Calculated properties

formula, space group, system, theory, net magnetic moment [μB/atom]
Fe3PtNi3, I4mm, "(100) surface, 6.4 Å film", r2SCAN+rVV10, 1.72
EuIn4, C2/m, "(110) surface, 8.8 Å film", DFT (PBEsol), 1.42